Simulation summary

Compound, Symmetry, System, Functional, Remark, Result
p(2×2)-O on Ir(111) at a quarter monolayer in fcc hollows, -, "band of the bend of CH bonded to two C and Ir (mixed with the C-C stretch of CH bonded to two C and Ir; the 5th highest in wavenumber of 6 such; 4 modes per cell) at the reacting site after the step RuCp2 → Ru(C5H5)* + C5H5*, supercell cross-section 1.0 nm²", GGA-PBEsol, not checked against measurements; the product may have lower forms, IIR per cell (E ⊥ surface) 0.1 km/mol
amorphous oxide with a metal composition of In:Ga:Zn = 3:1:1, -, "In atom (with a share of the trapped electrons; neighbours O at 2.17, 2.18, 2.30 and 2.35 Å; nearest metal In at 2.87 Å; 4.0 Å from the defect) at interstitial H (charge -1; as a hydroxyl; nearest metals Ga at 2.4 Å, Ga at 2.4 Å, In at 3.0 Å, In at 3.0 Å and Zn at 3.3 Å)", r²SCAN, "such values missed their lab check, which had only other elements; a learned potential made the glass; metals trap two of the electrons, and in HSE06 such forms are almost never as stable as charge +1; includes a lasting rearrangement of the glass", ¹¹⁵In NQCC (C_Q) -355 MHz; EFG asymmetry parameter η 0.29
"Si(100)-(2×1), with one H on each dimer atom", -, "C atom (in C6H14O3V; bonded to H, O and 2 C; one of 2 alike) of the adsorbed product of the step Si-H* + VO(OiPr)3 → Si-VO(OiPr)2* + iPrOH, coverage 0.85 per nm²", HSE06 ΔSCF on r²SCAN+rVV10 geometries, not checked against measurements; the product may have lower forms, "core-level C 1s binding-energy shift (relative to C bonded to H, O and 2 C in gaseous VO(OiPr)3) -0.77 eV"
"AlI3* → AlI2* + I*, Al/Cu-terminated η2-CuAl(001), axes b < c < a", -, -, rev-vdW-DF2, -, "Al-I separation at the saddle point for the dissociating bond 3.65 Å; abs(ν_imag) at the TS, rigid slab 14 cm^-1; Q_ads^TS (Bader, net) -0.97 e; ZPE correction to the forward barrier -0.02 eV"
bare Ru(0001), -, "ordered monolayer of the carboxylic acid C7H5F9O2 (R-COOH → RCOO* + ½ H2, R = 1H,1H,2H,2H-perfluorohexyl)", BEEF-vdW on rev-vdW-DF2 geometries, "not checked against measurements; a small difference, which magnifies errors", "ΔE per added molecule (2.27 → 2.65 molecules/nm², ΔE < 0 favorable) -1.5 eV; ΔE per added molecule (2.65 → 3.17 molecules/nm², ΔE < 0 favorable) -1.5 eV"
amorphous SiBCN with 8% H (modelled as Si28B24N54C8H10), -, "reaction B-N + CH3OH → B-OCH3 + H-N of one molecule with one B-N bond, at one 1.46 Å bond picked for a low transition state, with the attacked B bonded to 2 N and 1 C, and the leaving N to 1 B and 2 Si at angles of 109° and 114° to the bond", PBE0-D3(BJ) on r²SCAN+rVV10 geometries, the glass is a bond-switching model; this glass's gap and easiest reactions may be those of defects, calculated gamma-point energy gap of the simulation cell before exposure to the molecule 4.09 eV; calculated Γ–Γ gap of the periodic cell at the reactant-complex geometry 4.54 eV
"diamond(110) surface, elsewhere covered by H", -, "reaction NH2* → NH* + H* (decomposition of an adsorbed fragment; the group's H moves to a surface C atom that is bonded to its site) at two bonded surface atoms (C-NH2 and bare C), slab area 1.07 nm² per cell", transition-state theory on RPBE//r²SCAN+rVV10, r2SCAN+rVV10 missed its lab check on barriers, "log₁₀ k at 700 °C (barrier crossing, k in s⁻¹) 5.4; log₁₀ k at 900 °C (barrier crossing, k in s⁻¹) 6.7; log₁₀ k at 1100 °C (barrier crossing, k in s⁻¹) 7.7"
antiferrodistortive TiSrO3, -, "vanadium substituting for Ti, charge 0, spin 1/2, about C1 symmetry, nucleus: O with 1 V at 1.75 Å, 1 Ti at 2.19 Å and 2 Sr at 2.70 to 2.73 Å, 1.75 Å from the atom with the most spin", HSE, some of the distortion may be the host's own, p-projected spin magnetization within the atom's PAW sphere -0.047 electrons
low-k organosilicate glass (SiCOH) with a 1:3 CH3:Si ratio (Si30C10O55H30 supercell), -, "reaction Si-O + CH3OH → Si-OCH3 + H-O of one molecule with one Si-O bond, 3-bond average, typical sites", r²SCAN+rVV10, this method missed its lab check on reaction energies; the glass is a bond-switching model, reaction energy relative to the gas-phase molecule and the pristine glass (negative = exothermic) 0.35 eV
adsorbed WOF4 reacting with adsorbed Si to give adsorbed WOF3 plus adsorbed SiF on the Si-terminated (112) surface of tetragonal WSi2 precovered with 14.5 Si per nm², -, cell cross-section 1.24 nm^2, r²SCAN+rVV10//rev-vdW-DF2, "the same calculation in rev-vdW-DF2 missed its lab check on clean surfaces' barriers; an adsorbed state may be short-lived; the surface itself rearranges; the layer rearranges into a higher form than its reference, and a lower one may exist; the search may have missed a lower arrangement of the layer", activation energy relative to the separately adsorbed reactants 1.10 eV
ZrSi2, "Cmcm, no. 63", "Cl at an interstitial site, most stable configuration, Cl on the site of a displaced Si atom, 2 Zr and 7 Si neighboring Cl, host Si left off lattice positions", r²SCAN, -, Cl Bader charge -0.80 e; volume of the Cl atom's Bader basin 17.6 Å3
polar orthorhombic Hf0.75Zr0.25O2 (space group 29) with cation-site Ba at 3.12% and compensating O vacancies on 1.56% of the O sublattice, -, "zero external stress, one special quasi-random Hf23Zr8BaO63 cell, domain-wall-free switching with interchange of the spacer and polar layers", r²SCAN+rVV10, this method missed its lab check; another path to the same state is lower; real films switch at far lower fields, "theoretical intrinsic coercivity from the steepest slope of the polarization-reversal path, forward 15.7 MV/cm; Ec,int from the path's maximum slope, backward direction 13.8 MV/cm"
AlAs (F-43m) at 6.25% Mg occupancy of the Al site (1.4×10²¹ Mg atoms per cm³), -, "non-SOC calculation, ordered array of neutral impurities, host at its undoped r2SCAN lattice constants", r²SCAN, the same calculation in HSE06 missed its lab check, m*_opt (holes) 0.625 m_e; unscreened plasma frequency 1.73 eV
CdMg3Te4, "P-43m, no. 215", "W substituting for Cd, ordered alloy", r²SCAN+rVV10 with HSE06 band edges, a further charge may be stable, highest stable charge state 2 e; lowest stable charge state -1 e
low quartz SiO2(0001) with 9.7 F per square nanometre plus 2.8 adsorbed HF per square nanometre, -, 1.44 nm^2 surface supercell, r²SCAN+rVV10, "a rebuilt layer, which a real surface needn't reach", "average Bader charge before modification on lifted surface O bonded to 1 added H -1.68 e; post-modification mean Bader charge, lifted surface O bonded to 1 added H -1.48 e; initial mean length of the O–Si back bonds that survive modification, for surface O that ends up lifted and bonded to 1 added H 1.611 Å; mean interatomic distance r(O–Si) in the modified structure for intact back bonds of outward-displaced surface O coordinated by 1 added H 1.598 Å"
wurtzite GaN, P63mc, "Be on Ga's site next to Ge on Ga's site, charge 0, atom: Ge with 4 N at 1.86 to 1.91 Å, part of the defect", r²SCAN, -, ground-state q_Bader(Ge) 2.01 e
CuAu-ordered AlGaAs2, -, "Ge substituting for Ga, ordered alloy", DD-RSH-CAM, a lower state may be missing; a charge may not be stable; a further charge may be stable; this method missed its lab check, lowest stable charge state -1 e
4H-SiC, -, "complex of Sc substituting for Si and a C self-interstitial, at a cubic (k) Si lattice site, total spin moment 0 μB in the +1 charge state and 1 μB in the 0 charge state", DD-r²SCAN, such values missed their lab check, "vertical emission energy for radiative electron capture at charge state +1 1.12 eV; vertical photoionization energy for electron emission from charge state 0 2.57 eV; vertical luminescence energy for valence-band hole capture, initial defect charge 0 0.93 eV; vertical photoionisation energy for hole release from charge state +1 2.39 eV"
reaction [Pd(CH3N5)(OH)(H2O)2]⁺ + CH2N5⁻ ⇌ [Pd(CH2N5)(CH3N5)(OH)(H2O)] + H2O in water, -, "ligand, in any protonation state: 5-aminotetrazolate", PBE0-D3(BJ)/SMD//B3LYP-D4 with 12 explicit outer waters, the same calculation in ωB97M-V/SMD missed its lab check; the method's mean absolute error on like measurements is 3.3 log units, log10 of the association constant at 25 °C 8.3
amorphous In-Ga-Zn oxide (In:Ga:Zn = 1:1:4), -, "In atom (with a share of the trapped electrons; neighbours O at 2.11, 2.12 and 2.12 Å; nearest metal In at 2.80 Å; 1.77 Å from the defect) at an O vacancy with one H 3.6 Å away (charge -1; as H on metal; the missing O was bonded to 2 In and 2 Zn; the metals nearest to the vacant site are In at 1.8 Å, In at 2.1 Å, Zn at 2.3 Å, Zn at 2.4 Å and In at 3.5 Å)", r²SCAN, "a learned potential made the glass; it may ionize in a larger cell; metals trap two of the electrons, and in HSE06 such forms are almost never as stable as charge +1", additional s electron count in the atom's sphere compared with its defect-free value 0.14
alpha-Ga2O3, "R-3c, no. 167", "S substituting for O, charge state q = 0", r²SCAN + T-matrix, not checked against measurements, "f_res,min from the phonon scattering phase shifts, sharp or broad resonance 3.2 THz"
surface step AlH(N(CH3)2)* → H* + Al(N(CH3)2)* on Al-terminated Ni2Al3 (10-11), -, -, r²SCAN+rVV10//rev-vdW-DF2, the same calculation in rev-vdW-DF2 missed its lab check; an earlier saddle may be higher, reaction barrier measured from the adsorbed reactant 0.65 eV
gas-phase reaction InHF2 + H2 → InH2F + HF, -, -, PBE0-D3(BJ)//ωB97X-D3(BJ), the same calculation in ωB97M-V missed its lab check on activation energies, activation enthalpy at 298 K relative to the separated reactants on the singlet surface 67.3 kJ/mol
single Co adatom on Zn-substituted Cu(111) (Zn in 1/4 of the top layer), -, -, r²SCAN+rVV10, the added element's arrangement is assumed, shortest distance to an Cu atom at the transition state of the lowest-barrier hop 2.29 Å; height above the topmost atom of the clean surface at the saddle point of the lowest-barrier hop 1.71 Å; Bader charge at the transition state for the most favourable hop 0.18 e; magnitude of the adatom's Hirshfeld spin moment at the transition state of the lowest-barrier hop 2.13 μB
the gas-phase dissociation LaH(tBu)2 → La(tBu)2 + H, -, -, B2GP-PLYP-D3(BJ)//ωB97X-D3(BJ), not checked against measurements, bond dissociation energy at 0 K 2.81 eV
"F/NH-terminated β-Si3N4(0001) (6.0 F/nm², 6.0 NH/nm²)", -, "etch step (*N)2(*NH)SiF + HF(g) + H2O(g) → (*N)(*NH)SiF2 + *NH + H2O(g) (HF breaking the Si-N back bond (to *N), with H2O as the proton's relay), supercell cross-section 1.50 nm²", r²SCAN+rVV10, not checked against measurements; a better way to the gas may need less, desorption energy E_des of the volatile product 0.47 eV
amorphous Al2O3 surface at a coverage of 7.2 OH per nm², -, "surface Al atom (bonded to 4 O, and to O of the adsorbate; 1.1 Å below the adsorbate-free surface's top heavy atom) beside intact adsorbed Hf(MeCp)2Me(OMe), adsorbed at an areal density of 0.45/nm²", r²SCAN ΔSCF on r²SCAN+rVV10 geometries, "its lab check passed, but had no case like this; one small patch, and a learned potential made the glass; the surface is metastable, as it has a lower form; its calibration, in a metal, may not carry over; a bond of the surface opens", "Al 2p3/2 BE (vs. E_vac of the adsorbate-free surface, one-point calibration to experiment) 79.48 eV"
"RhH(CO)4 + NH2 → Rh(CO)4 + NH3 (abstraction, gas phase)", -, -, transition-state theory with Eckart tunneling on ωB97M-V//ωB97X-D3(BJ), "not checked against measurements; overstated, as the saddle lies below the reactants", decadic logarithm of the reaction rate constant in cm³ per molecule per second at 100 °C in the high-pressure limit -12.5; decadic logarithm of the reaction rate constant in cm³ per molecule per second at 200 °C in the high-pressure limit -12.5; decadic logarithm of the reaction rate constant in cm³ per molecule per second at 300 °C in the high-pressure limit -12.4; decadic logarithm of the reaction rate constant in cm³ per molecule per second at 400 °C in the high-pressure limit -12.4
amorphous HfOF2, -, "reaction Hf(C2H5)3* + F* → Hf vacancy + HfF(C2H5)3(g) at a top Hf atom (originally bonded to 6 F), 1.39 nm² cell", rev-vdW-DF2//r²SCAN+rVV10, not checked against measurements; one site of one small amorphous model, E_des(etch product) 2.16 eV
Ag at a Σ = 11 (113)[1-10] symmetric tilt GB in body-centred cubic Mo, -, one impurity atom per 0.99 nm², RPBE, only its sign in r2SCAN was checked against measurements, "change in ideal work of separation per segregant atom, Rice-Wang thermodynamic model, segregant at its most favourable site on either fracture surface (negative if embrittling) -1.07 eV"
m-HfO2, -, "complex of a Hf vacancy and H at an interstitial site, total magnetic moment 0 μB for q = +1 and 1 μB for q = 0, metastable configuration at q = +1", HISS, may be a broken-symmetry spin state; such values missed their lab check, vertical emission energy for radiative electron capture at charge state +1 4.51 eV
diamond-cubic Ge, Fd-3m, "W on Ge's site, at the measured lattice, charge -1, spin 1/2, about D2d symmetry, nucleus: W with 4 Ge at 2.44 to 2.45 Å, part of the defect and with the most spin", DD-PBE0 on HSE06 geometries, "transition-metal guests' couplings missed their lab check; much of the isotropic part may be the PAW potential's error; the PAW potential made test molecules' isotropic parts too large; the orbital term is left out, and may be large; the isotropic part lacks core polarization", isotropic hyperfine parameter a for ¹⁸³W -44.2 MHz